Relaxed structures from a DFT study of these cases:
- an N vacancy with added 2 F near the interface of Si3N4 on the polar faces of Al0.25Ga0.75N
- an N vacancy near the interface of Si3N4 on the polar faces of Al0.25Ga0.75N

They can include metastable forms and reference structures, such as a clean host or a free molecule. Learned potentials proposed many of the starting structures, and made any amorphous part.

A periodic cell (Al20F2Ga55H21N145Si50, net moment 1 μB), relaxed in r2SCAN:
293
Lattice="11.4786 0 0 -0.4415 11.4701 0 -0.3003 -0.2072 23.7841" pbc="T T T"
H 7.29 10.319 0.017
N 10.197 1.21 0.472
N 0.041 6.644 0.538
N 9.172 4.418 0.678
N 6.992 1.989 0.775
N 3.831 2.726 0.83
N 0.749 3.534 0.835
N 6.091 5.038 0.765
N 2.129 8.91 0.832
N 10.565 9.691 0.815
N 4.305 11.09 0.773
N 1.638 0.427 0.939
N 3.104 5.818 0.937
N 8.305 7.382 0.919
N 5.248 8.055 0.905
N 7.472 10.432 1.003
Ga 8.742 2.507 1.235
Al 0.407 1.69 1.347
Ga 10.141 7.869 1.329
Al 9.253 10.979 1.309
Ga 6.539 0.287 1.415
Ga 3.362 0.904 1.429
Ga 5.69 3.198 1.388
Ga 2.58 4.11 1.447
Ga 10.951 4.885 1.393
Ga 7.835 5.583 1.442
Al 4.766 6.282 1.443
Ga 1.793 7.061 1.364
Al 0.842 10.198 1.405
Ga 6.99 8.644 1.543
Ga 3.905 9.341 1.489
N 8.795 2.523 3.242
N 9.234 10.947 3.228
N 0.363 1.766 3.261
N 5.668 3.331 3.347
N 10.969 4.859 3.304
N 10.105 7.854 3.291
N 0.865 10.085 3.316
N 6.536 0.215 3.365
N 3.499 0.964 3.374
N 2.581 4.07 3.394
N 7.829 5.559 3.367
N 4.829 6.342 3.366
N 1.741 7.124 3.362
N 3.904 9.33 3.415
N 6.954 8.624 3.453
Ga 1.691 0.456 3.908
Ga 10.104 1.252 3.933
Ga 7.003 2.023 3.924
Ga 9.208 4.293 3.938
Al 3.047 5.842 3.916
Ga 10.553 9.661 3.927
Ga 3.907 2.765 3.974
Ga 0.811 3.529 3.954
Al 6.088 5.066 3.964
Ga -0.026 6.622 3.982
Ga 8.337 7.354 3.975
Al 5.222 8.09 4.012
Al 2.144 8.867 3.988
Ga 7.464 10.446 3.968
Ga 4.353 11.155 4.027
N 3.007 5.859 5.841
N 1.705 0.47 5.876
N 10.107 1.236 5.882
N 6.998 1.966 5.896
N 3.903 2.762 5.913
N 0.783 3.558 5.906
N 9.261 4.304 5.887
N 6.105 5.051 5.85
N -0.021 6.573 5.934
N 8.339 7.367 5.921
N 5.204 8.143 5.896
N 2.177 8.863 5.889
N 10.543 9.66 5.883
N 7.436 10.465 5.925
N 4.384 11.139 5.979
Al 6.56 0.224 6.533
Ga 3.466 0.976 6.548
Ga 0.396 1.749 6.545
Ga 8.774 2.502 6.51
Ga 5.674 3.262 6.524
Ga 2.579 4.063 6.511
Al 10.99 4.814 6.506
Ga 7.876 5.549 6.466
Ga 4.778 6.332 6.515
Al 1.732 7.109 6.487
Ga 10.125 7.882 6.524
Ga 6.984 8.661 6.506
Al 3.902 9.38 6.523
Ga 0.846 10.158 6.538
Ga 9.226 10.934 6.55
N 6.56 0.224 8.438
N 10.992 4.813 8.394
N 7.824 5.534 8.415
N 1.735 7.113 8.379
N 3.937 9.344 8.414
N 3.446 1.015 8.503
N 0.44 1.714 8.499
N 8.775 2.504 8.45
N 5.637 3.287 8.479
N 2.626 4.023 8.465
N 4.836 6.335 8.477
N 10.095 7.907 8.484
N 6.969 8.637 8.479
N 0.862 10.201 8.501
N 9.237 10.94 8.502
Ga 8.307 7.329 8.919
Ga 9.219 4.306 9.02
Al 6.093 5.032 9.043
Ga -0.026 6.609 9.014
Al 5.231 8.107 9.032
Al 1.742 0.472 9.147
Ga 10.133 1.265 9.142
Ga 6.996 2.014 9.091
Al 3.901 2.77 9.097
Ga 0.848 3.531 9.116
Ga 3.025 5.822 9.093
Ga 2.163 8.877 9.119
Ga 7.466 10.443 9.112
Ga 4.327 11.154 9.062
Ga 10.579 9.71 9.18
N 9.203 4.322 10.941
N 6.074 4.976 10.928
N 0.007 6.664 10.943
F 8.575 8.045 10.876
N 5.224 8.119 10.924
N 1.771 0.472 11.039
N 3.894 2.78 11.001
N 2.978 5.847 11.039
N 4.298 11.072 11.005
N 10.134 1.365 11.074
N 7.052 2.021 11.064
N 0.806 3.539 11.057
N 2.188 8.827 11.086
N 7.483 10.503 11.076
N 10.639 9.813 11.162
Ga 10.978 4.873 11.51
Ga 7.81 5.574 11.532
Ga 6.49 0.228 11.601
Al 8.816 2.59 11.579
Ga 5.65 3.231 11.645
Ga 4.786 6.279 11.56
Ga 6.861 8.809 11.648
Al 3.917 9.303 11.611
Ga 3.502 1 11.689
Al 1.713 7.082 11.678
Ga 10.393 8.037 11.694
Al 0.469 1.678 11.802
Ga 2.558 4.04 11.803
Ga 9.261 11.111 11.845
Ga 0.974 10.219 11.893
F -0.038 0.257 12.992
H 1.301 2.201 13.077
H 3.899 1.183 13.309
N 6.071 -0.018 13.415
N 8.956 2.955 13.388
N 10.808 5.212 13.444
N 8.098 5.796 13.445
N 6.984 8.278 13.431
N 5.022 6.121 13.451
N 1.394 7.179 13.547
N 10.011 7.832 13.5
N 4.064 8.709 13.557
N 5.549 3.171 13.707
N 2.933 4.334 13.669
N 8.967 0.024 13.846
N 1.588 9.857 13.825
H -0.01 4.538 13.869
Si 9.159 4.581 13.914
H 6.518 3.396 13.957
Si 8.404 7.426 13.988
Si 5.479 7.623 14.047
H 4.273 9.642 13.953
Si -0.195 6.834 14.136
Si 4.539 4.675 14.208
H 0.493 2.692 14.301
Si 2.384 8.374 14.323
Si 5.487 1.33 14.391
H 9.275 11.008 14.389
Si 6.914 11.226 14.508
Si 8.784 1.745 14.583
N 0.527 3.413 15.037
N 7.182 1.425 15.125
Si 2.156 3.914 15.124
Si 0.847 10.629 15.091
N 1.473 0.825 15.395
N 9.185 4.353 15.586
N 10.632 10.645 15.561
N 3.349 2.738 15.698
N 8.46 7.872 15.697
N 4.606 0.447 15.766
N 10.048 1.853 15.787
N 5.685 7.666 15.754
N 6.559 10.189 15.789
N 4.697 4.839 15.942
N -0.391 6.799 15.876
Si 10.585 3.471 16.035
N 2.803 8.057 16.006
Si -0.148 0.814 16.145
Si 2.979 1.181 16.148
H 9.022 5.144 16.194
N 1.94 5.266 16.26
Si 7.029 8.607 16.293
N 1.272 10.036 16.741
Si 4.521 3.343 16.829
Si 9.796 7.602 16.752
Si 4.364 7.937 16.753
Si 5.237 10.872 16.777
H 6.387 2.05 16.897
Si 0.487 5.754 17.017
Si 3.438 5.4 17.057
Si -0.371 10.21 17.167
Si 2.494 9.179 17.447
N 4.234 9.578 17.399
N 11.042 4.223 17.476
N 5.676 2.36 17.569
H 6.796 6.057 17.693
N 2.571 1.363 17.799
N 10.294 8.923 17.804
N -0.162 0.328 17.876
N 9.382 6.451 17.941
N 6.841 0.127 18.027
N 4.053 6.707 17.952
N 7.081 8.775 18.006
N 3.485 4.007 18.052
H 1.986 0.641 18.192
N 0.592 6.753 18.448
H 8.734 2.147 18.506
Si 7.914 6.004 18.648
Si 7.361 10.37 18.734
Si 2.654 2.745 18.795
Si 10.044 3.895 18.917
Si 5.909 1.286 19.001
N 9.623 2.214 18.996
N 8.34 4.44 19.195
Si 10.551 6.523 19.227
N 2.092 8.859 19.188
Si 10.345 0.693 19.287
N 8.963 10.678 19.371
Si 10.098 9.305 19.504
Si 6.49 8.135 19.572
Si 4.264 6.29 19.676
N 4.967 -0.047 19.808
N 1.275 3.04 19.822
Si 1.593 7.279 19.795
N 10.911 4.99 19.94
N 3.783 2.322 19.994
N 5.414 4.917 20.02
N 2.553 5.871 20.128
N 7.486 6.872 20.103
N 4.883 7.935 20.125
N 6.383 2.49 20.222
N 9.889 7.779 20.178
N 6.626 9.765 20.171
Si 7.097 4.056 20.292
N 2.129 0.329 20.369
Si 1.706 10.074 20.435
Si 1.109 4.665 20.469
N -0.04 9.897 20.46
Si 3.762 0.756 20.65
Si 4.88 3.384 20.609
Si 4.77 9.75 20.654
Si 1.115 1.607 20.909
N 10.976 0.944 21.004
H -0.398 10.712 20.975
Si 8.682 7.384 21.326
N 0.698 7.381 21.419
H 0.157 8.246 21.378
N 3.128 9.888 21.529
Si 7.249 10.106 21.769
N 8.357 0.294 22.017
N 7.342 4.33 22.032
N 0.766 4.842 22.184
N 9.537 6.042 22.222
N 8.193 8.758 22.178
N 4.063 0.952 22.33
N 4.503 3.66 22.269
N 5.522 10.159 22.259
H 7.555 0.837 22.359
Si 9.799 1.267 22.374
N 1.66 2.309 22.394
N 10.101 3.047 22.379
H 5.47 6.154 22.394
Si -0.17 6.255 22.5
Si 8.951 4.416 22.687
Si 5.761 4.763 22.794
Si 4.043 10.839 22.807
Si 3.417 2.425 22.893
Si 0.364 3.362 22.895
H 1.905 8.684 23.595
H 10.212 9.46 23.574
H 7.946 7.336 23.692
H 4.982 7.909 23.669

A periodic cell (Al20F2Ga55H21N145Si50, charge +1), relaxed in r2SCAN:
293
Lattice="11.4786 0 0 -0.4415 11.4701 0 -0.3003 -0.2072 23.7841" pbc="T T T"
H 7.272 10.312 0.02
N 10.194 1.202 0.473
N 0.04 6.634 0.542
N 9.173 4.41 0.681
N 6.988 1.982 0.781
N 3.83 2.717 0.833
N 0.748 3.524 0.838
N 6.088 5.03 0.768
N 2.123 8.9 0.838
N 10.559 9.681 0.82
N 4.303 11.081 0.774
N 1.632 0.419 0.946
N 3.099 5.808 0.947
N 8.301 7.373 0.923
N 5.243 8.046 0.91
N 7.466 10.422 1.006
Ga 8.74 2.498 1.234
Ga 10.137 7.859 1.331
Al 9.247 10.97 1.309
Ga 6.534 0.279 1.417
Ga 3.357 0.895 1.431
Al 0.401 1.681 1.351
Ga 5.686 3.19 1.391
Ga 10.951 4.875 1.396
Ga 7.833 5.573 1.445
Al 4.761 6.273 1.445
Ga 1.789 7.052 1.371
Al 0.836 10.189 1.408
Ga 2.576 4.099 1.452
Ga 6.985 8.634 1.545
Ga 3.899 9.333 1.49
N 8.787 2.514 3.248
N 9.225 10.938 3.232
N 0.353 1.758 3.269
N 10.963 4.849 3.31
N 10.098 7.844 3.298
N 0.855 10.078 3.322
N 6.525 0.207 3.368
N 3.487 0.956 3.379
N 5.657 3.322 3.351
N 2.571 4.06 3.403
N 7.822 5.549 3.373
N 4.82 6.332 3.37
N 1.731 7.115 3.373
N 3.893 9.322 3.418
N 6.946 8.615 3.458
Ga 1.679 0.448 3.908
Ga 10.094 1.243 3.937
Ga 6.994 2.015 3.919
Ga 9.202 4.283 3.938
Al 3.038 5.832 3.918
Ga 10.544 9.652 3.925
Ga 3.897 2.755 3.976
Ga 0.801 3.521 3.959
Al 6.079 5.056 3.963
Ga -0.035 6.611 3.986
Ga 8.329 7.344 3.978
Al 5.21 8.08 4.01
Al 2.133 8.859 3.991
Ga 7.454 10.439 3.963
Ga 4.341 11.146 4.024
N 1.687 0.463 5.886
N 10.093 1.225 5.896
N 6.983 1.96 5.895
N 3.885 2.752 5.921
N 0.768 3.549 5.92
N 9.254 4.293 5.893
N 6.092 5.04 5.85
N 2.995 5.849 5.852
N -0.034 6.561 5.947
N 8.328 7.36 5.933
N 5.184 8.131 5.897
N 2.158 8.857 5.897
N 10.533 9.652 5.886
N 7.42 10.461 5.923
N 4.366 11.131 5.979
Al 6.54 0.219 6.522
Ga 3.448 0.965 6.546
Ga 0.382 1.742 6.549
Ga 8.755 2.495 6.502
Ga 5.658 3.254 6.52
Ga 2.563 4.054 6.512
Al 10.977 4.804 6.518
Ga 7.862 5.532 6.46
Ga 4.77 6.319 6.517
Al 1.72 7.101 6.487
Ga 10.12 7.877 6.521
Ga 6.961 8.659 6.488
Al 3.885 9.373 6.517
Ga 0.83 10.152 6.544
Ga 9.21 10.917 6.544
N 6.53 0.22 8.43
N 10.979 4.803 8.427
N 7.813 5.526 8.4
N 1.719 7.108 8.384
N 3.916 9.337 8.41
N 3.417 1.003 8.509
N 0.412 1.711 8.526
N 8.747 2.501 8.452
N 5.615 3.275 8.478
N 2.6 4.014 8.478
N 4.826 6.317 8.489
N 10.091 7.912 8.494
N 6.937 8.64 8.461
N 0.842 10.201 8.523
N 9.213 10.916 8.508
Ga 8.287 7.347 8.845
Ga 9.188 4.306 9.01
Ga -0.041 6.612 9.021
Al 5.203 8.097 9.03
Ga 10.086 1.245 9.102
Ga 6.966 2.002 9.084
Al 3.88 2.755 9.087
Ga 0.833 3.526 9.127
Al 6.083 5.012 9.058
Ga 3.012 5.817 9.08
Ga 2.15 8.872 9.111
Ga 7.426 10.434 9.084
Ga 4.301 11.144 9.058
Al 1.719 0.47 9.159
Ga 10.567 9.718 9.213
F 7.374 6.83 10.597
N 9.162 4.324 10.946
N 5.159 8.116 10.922
F 8.81 8.355 10.858
N 10.067 1.318 11.046
N 3.839 2.75 10.987
N 5.988 4.863 10.963
N 2.951 5.845 11.031
N -0.008 6.678 10.955
N 4.252 11.068 11.005
N 1.709 0.518 11.081
N 7.024 1.992 11.064
N 0.785 3.532 11.128
N 2.17 8.83 11.086
N 7.412 10.48 11.052
N 10.696 9.918 11.263
Ga 10.941 4.901 11.528
Ga 6.442 0.203 11.598
Al 0.349 1.735 11.646
Al 8.781 2.565 11.573
Ga 4.759 6.265 11.551
Ga 6.869 8.728 11.574
Al 3.901 9.298 11.614
Ga 3.468 0.987 11.714
Ga 5.578 3.139 11.65
Ga 7.678 5.308 11.687
Al 1.702 7.082 11.679
Ga 10.452 8.103 11.739
Ga 2.578 4.065 11.782
Ga 9.144 11.063 11.778
Ga 1.036 10.227 11.895
H 0.227 1.518 13.222
H 3.724 1.124 13.292
N 6.091 0.008 13.429
N 8.942 2.958 13.379
N 5.027 6.096 13.443
N 6.997 8.245 13.383
N 10.815 5.206 13.458
N 8.117 5.777 13.456
N 1.401 7.175 13.548
N 10.025 7.819 13.517
N 4.072 8.696 13.555
N 5.554 3.12 13.731
N 2.943 4.285 13.655
N 9.027 0.01 13.804
N 1.614 9.861 13.824
H 6.532 3.362 13.928
H 0.006 4.528 13.865
Si 9.184 4.567 13.941
Si 8.414 7.426 13.98
Si 5.491 7.607 14.031
H 4.285 9.625 13.96
Si 4.547 4.65 14.212
Si -0.183 6.827 14.151
H 0.445 2.647 14.303
Si 2.4 8.362 14.325
H 9.328 10.99 14.361
Si 5.59 1.337 14.463
Si 6.961 11.203 14.491
Si 8.838 1.736 14.571
N 0.549 3.394 15.003
N 7.259 1.398 15.142
Si 2.172 3.899 15.125
Si 0.907 10.615 15.117
N 1.523 0.817 15.379
N 10.677 10.649 15.526
N 9.207 4.331 15.604
N 3.373 2.741 15.706
N 5.7 7.662 15.735
N 8.467 7.853 15.689
N 4.655 0.463 15.777
N 10.095 1.842 15.767
N 6.596 10.177 15.777
N 4.709 4.84 15.938
N -0.378 6.786 15.881
Si 10.621 3.459 16.037
N 2.815 8.046 16.003
Si -0.103 0.809 16.14
Si 3.02 1.183 16.15
H 9.044 5.117 16.221
N 1.95 5.257 16.246
Si 7.044 8.591 16.294
Si 4.381 7.928 16.743
Si 4.541 3.349 16.842
Si 9.803 7.585 16.75
N 1.29 10.021 16.75
Si 5.273 10.863 16.782
H 6.433 2.077 16.93
Si 0.505 5.747 17.022
Si 3.445 5.399 17.053
Si -0.364 10.198 17.151
N 4.253 9.572 17.381
N 11.076 4.209 17.476
Si 2.515 9.164 17.458
N 5.7 2.372 17.581
H 6.812 6.042 17.69
N 2.59 1.359 17.793
N 10.295 8.917 17.787
N -0.147 0.315 17.858
N 9.396 6.433 17.937
N 4.065 6.704 17.946
N 6.854 0.122 18.027
N 7.089 8.767 18.003
N 3.493 4.009 18.052
H 2.04 0.621 18.205
N 0.606 6.749 18.447
H 8.738 2.14 18.522
Si 7.926 5.99 18.651
Si 7.374 10.362 18.735
Si 2.67 2.739 18.797
Si 10.061 3.884 18.918
Si 5.915 1.28 19.012
N 9.644 2.205 18.979
N 8.356 4.428 19.198
Si 10.566 6.513 19.228
N 2.111 8.85 19.189
Si 10.362 0.684 19.28
N 8.979 10.671 19.358
Si 10.109 9.296 19.496
Si 6.502 8.126 19.573
Si 4.278 6.28 19.677
N 4.978 -0.061 19.806
N 1.296 3.032 19.825
Si 1.607 7.271 19.801
N 10.929 4.98 19.936
N 3.813 2.306 19.979
N 5.426 4.905 20.017
N 2.567 5.863 20.128
N 7.499 6.863 20.1
N 4.894 7.926 20.122
N 6.402 2.478 20.232
N 9.898 7.772 20.169
N 6.641 9.755 20.17
Si 7.111 4.046 20.298
N 2.141 0.322 20.363
N -0.027 9.89 20.445
Si 1.719 10.067 20.434
Si 1.126 4.657 20.474
Si 4.896 3.373 20.614
Si 3.774 0.745 20.651
Si 4.781 9.739 20.657
Si 1.126 1.598 20.91
N 10.987 0.936 20.997
H -0.388 10.702 20.963
Si 8.695 7.376 21.325
N 0.705 7.372 21.418
H 0.163 8.236 21.375
N 3.138 9.88 21.528
Si 7.261 10.097 21.772
N 8.366 0.286 22.009
N 7.347 4.325 22.036
N 0.775 4.833 22.187
N 9.547 6.033 22.218
N 8.207 8.75 22.176
H 7.559 0.835 22.332
N 4.072 0.945 22.329
N 4.507 3.651 22.269
N 5.53 10.15 22.259
Si 9.804 1.259 22.372
N 1.666 2.298 22.396
N 10.106 3.039 22.377
H 5.47 6.146 22.395
Si -0.163 6.246 22.504
Si 8.956 4.408 22.689
Si 5.763 4.756 22.797
Si 4.049 10.83 22.809
Si 3.421 2.416 22.896
Si 0.368 3.352 22.898
H 1.898 8.673 23.601
H 10.204 9.449 23.58
H 7.943 7.324 23.695
H 4.977 7.899 23.673

A periodic cell (Al20F2Ga55H21N145Si50, charge +1), relaxed in r2SCAN:
293
Lattice="11.4786 0 0 -0.4415 11.4701 0 -0.3003 -0.2072 23.7841" pbc="T T T"
H 7.281 10.308 0.021
N 10.197 1.201 0.474
N 0.041 6.633 0.541
N 9.173 4.408 0.682
N 6.992 1.981 0.781
N 3.833 2.716 0.832
N 0.75 3.524 0.837
N 6.091 5.028 0.767
N 2.13 8.9 0.832
N 10.564 9.68 0.816
N 4.306 11.08 0.775
N 1.638 0.418 0.944
N 3.105 5.808 0.947
N 8.305 7.372 0.924
N 5.249 8.045 0.91
N 7.47 10.422 1.006
Ga 8.744 2.498 1.232
Al 0.406 1.68 1.345
Ga 10.141 7.858 1.327
Al 9.252 10.97 1.304
Ga 6.538 0.278 1.413
Ga 3.363 0.895 1.428
Ga 5.689 3.189 1.388
Ga 2.58 4.098 1.446
Ga 10.952 4.874 1.393
Ga 7.836 5.572 1.443
Al 4.768 6.272 1.443
Ga 1.793 7.051 1.361
Al 0.843 10.188 1.401
Ga 6.99 8.634 1.544
Ga 3.905 9.332 1.487
N 8.794 2.517 3.246
N 9.233 10.94 3.227
N 0.362 1.758 3.263
N 10.968 4.849 3.308
N 10.104 7.845 3.296
N 0.865 10.076 3.316
N 6.534 0.209 3.367
N 3.499 0.956 3.376
N 5.668 3.324 3.352
N 2.581 4.059 3.397
N 7.829 5.551 3.374
N 4.831 6.333 3.37
N 1.74 7.116 3.364
N 3.903 9.322 3.416
N 6.955 8.616 3.46
Ga 1.691 0.448 3.899
Ga 10.103 1.246 3.927
Ga 7.003 2.016 3.92
Ga 9.208 4.284 3.936
Al 3.047 5.832 3.907
Ga 10.553 9.655 3.917
Ga 3.908 2.756 3.971
Ga 0.811 3.52 3.951
Al 6.088 5.057 3.964
Ga -0.024 6.611 3.975
Ga 8.337 7.345 3.974
Al 5.218 8.081 4.006
Al 2.143 8.858 3.983
Ga 7.463 10.443 3.958
Ga 4.351 11.146 4.023
N 3.007 5.85 5.84
N 1.705 0.464 5.874
N 10.106 1.232 5.881
N 6.998 1.962 5.9
N 3.904 2.755 5.916
N 0.782 3.55 5.907
N 9.258 4.299 5.895
N 6.108 5.044 5.859
N -0.02 6.563 5.935
N 8.338 7.363 5.938
N 5.197 8.135 5.895
N 2.174 8.855 5.888
N 10.543 9.658 5.878
N 7.434 10.464 5.92
N 4.382 11.132 5.98
Al 6.557 0.22 6.526
Ga 3.464 0.969 6.542
Ga 0.396 1.74 6.538
Ga 8.773 2.494 6.507
Ga 5.672 3.254 6.522
Ga 2.578 4.054 6.503
Al 10.99 4.804 6.503
Ga 7.875 5.537 6.463
Ga 4.775 6.324 6.508
Al 1.734 7.101 6.48
Ga 10.141 7.879 6.498
Ga 6.97 8.668 6.477
Al 3.896 9.375 6.516
Ga 0.847 10.153 6.528
Ga 9.224 10.931 6.535
N 6.559 0.217 8.438
N 10.989 4.802 8.398
N 7.831 5.554 8.44
N 1.734 7.103 8.376
N 3.93 9.336 8.411
N 3.446 1.007 8.503
N 0.439 1.703 8.498
N 8.776 2.505 8.456
N 5.643 3.288 8.488
N 2.626 4.013 8.461
N 4.835 6.327 8.477
N 10.108 7.904 8.48
N 6.957 8.641 8.47
N 0.858 10.193 8.498
N 9.233 10.935 8.49
Ga 8.317 7.36 8.77
Ga 9.219 4.305 9.014
Al 6.098 5.034 9.032
Ga -0.02 6.592 9.005
Al 5.218 8.1 9.022
Al 1.741 0.461 9.14
Ga 10.133 1.255 9.132
Ga 6.997 2.006 9.085
Al 3.902 2.761 9.088
Ga 0.852 3.517 9.108
Ga 3.023 5.81 9.083
Ga 2.156 8.868 9.113
Ga 7.466 10.439 9.092
Ga 4.324 11.144 9.055
Ga 10.574 9.707 9.157
N 9.194 4.332 10.948
N 6.113 5.009 10.93
N 0.005 6.63 10.938
F 8.31 7.357 10.887
N 5.213 8.1 10.918
N 1.762 0.444 11.036
N 3.901 2.772 10.995
N 2.976 5.829 11.033
N 4.301 11.053 10.998
N 10.129 1.338 11.072
N 7.059 2 11.064
N 0.809 3.513 11.053
N 2.174 8.811 11.084
N 10.568 9.743 11.133
N 7.506 10.435 11.063
Ga 10.994 4.845 11.523
Ga 6.494 0.197 11.596
Al 8.824 2.565 11.58
Ga 5.65 3.21 11.641
Ga 4.767 6.273 11.566
Al 3.902 9.29 11.61
Ga 3.501 0.977 11.685
Ga 7.789 5.406 11.669
Al 1.713 7.065 11.677
Ga 10.393 7.982 11.685
Ga 6.825 8.791 11.652
Al 0.458 1.653 11.785
Ga 2.559 4.026 11.801
Ga 0.95 10.194 11.905
Ga 9.258 11.081 11.856
F -0.034 0.144 12.952
H 1.197 2.16 13.103
H 3.878 1.157 13.294
N 6.082 -0.035 13.409
N 8.96 2.945 13.388
N 5.027 6.093 13.447
N 6.984 8.236 13.414
N 10.819 5.189 13.453
N 8.116 5.773 13.476
N 1.394 7.158 13.542
N 10.006 7.803 13.486
N 4.065 8.685 13.552
N 5.551 3.152 13.698
N 2.928 4.309 13.665
N 8.974 0.005 13.843
N 1.583 9.829 13.824
H 0.003 4.518 13.887
Si 9.187 4.556 13.949
H 6.517 3.375 13.96
Si 8.408 7.421 14.003
H 4.274 9.616 13.955
Si -0.188 6.814 14.142
Si 5.475 7.598 14.053
Si 4.533 4.65 14.211
H 0.487 2.678 14.308
Si 2.384 8.352 14.328
Si 5.498 1.31 14.397
H 9.284 10.993 14.391
Si 6.921 11.211 14.51
Si 8.791 1.729 14.586
N 0.529 3.398 15.046
N 7.189 1.41 15.119
Si 2.157 3.899 15.131
Si 0.851 10.607 15.094
N 1.478 0.805 15.386
N 9.191 4.328 15.611
N 10.636 10.625 15.56
N 3.355 2.722 15.692
N 8.464 7.864 15.697
N 4.612 0.431 15.759
N 10.057 1.833 15.783
N 5.69 7.651 15.752
N 6.563 10.172 15.784
N 4.698 4.823 15.938
N -0.392 6.785 15.874
N 2.808 8.038 16.003
Si -0.141 0.793 16.146
Si 2.981 1.165 16.145
Si 10.597 3.447 16.056
H 9.029 5.116 16.224
N 1.943 5.256 16.257
Si 7.031 8.593 16.301
N 1.275 10.016 16.74
Si 4.523 3.327 16.831
Si 9.799 7.589 16.76
Si 4.367 7.921 16.755
Si 5.241 10.858 16.781
H 6.395 2.04 16.905
Si 0.492 5.739 17.023
Si 3.44 5.386 17.059
Si -0.368 10.193 17.17
N 4.236 9.562 17.393
N 11.053 4.209 17.487
Si 2.497 9.163 17.452
N 5.677 2.344 17.57
H 6.801 6.04 17.695
N 2.572 1.35 17.794
N 10.295 8.909 17.807
N -0.157 0.313 17.875
N 9.385 6.434 17.941
N 6.841 0.112 18.026
N 3.485 3.992 18.048
N 4.059 6.692 17.952
N 7.083 8.761 18.009
H 1.997 0.624 18.194
N 0.594 6.743 18.448
H 8.722 2.139 18.541
Si 7.916 5.988 18.653
Si 7.363 10.358 18.737
Si 2.656 2.729 18.797
Si 10.05 3.881 18.929
Si 5.906 1.272 19.006
N 9.631 2.202 18.994
N 8.346 4.426 19.201
Si 10.555 6.51 19.231
N 2.095 8.847 19.189
Si 10.35 0.68 19.288
N 8.966 10.666 19.369
Si 10.099 9.292 19.509
Si 6.493 8.121 19.577
Si 4.268 6.275 19.68
N 4.968 -0.065 19.809
N 1.282 3.026 19.825
Si 1.597 7.266 19.799
N 10.918 4.979 19.945
N 3.795 2.304 19.986
N 5.417 4.902 20.019
N 2.557 5.857 20.127
N 7.489 6.858 20.106
N 4.884 7.921 20.126
N 6.388 2.475 20.224
N 9.889 7.766 20.179
N 6.63 9.751 20.173
Si 7.101 4.042 20.297
N 2.131 0.317 20.367
Si 1.708 10.062 20.437
Si 1.117 4.653 20.473
N -0.037 9.885 20.46
Si 4.884 3.369 20.61
Si 3.764 0.74 20.651
Si 4.772 9.735 20.658
Si 1.118 1.594 20.912
N 10.979 0.931 21.005
H -0.395 10.699 20.977
Si 8.684 7.37 21.33
N 0.7 7.369 21.419
H 0.16 8.234 21.378
N 3.13 9.875 21.531
Si 7.252 10.093 21.773
N 8.359 0.282 22.017
N 7.343 4.318 22.036
N 0.771 4.83 22.188
N 9.539 6.03 22.224
N 8.196 8.745 22.182
H 7.554 0.828 22.347
N 4.065 0.941 22.331
N 4.504 3.648 22.269
N 5.524 10.146 22.262
Si 9.8 1.256 22.373
N 1.662 2.295 22.397
N 10.102 3.036 22.38
H 5.469 6.143 22.395
Si -0.168 6.243 22.501
Si 8.953 4.404 22.689
Si 5.761 4.752 22.795
Si 4.044 10.827 22.808
Si 3.418 2.413 22.894
Si 0.365 3.35 22.897
H 1.907 8.674 23.594
H 10.21 9.447 23.575
H 7.945 7.326 23.697
H 4.984 7.899 23.673
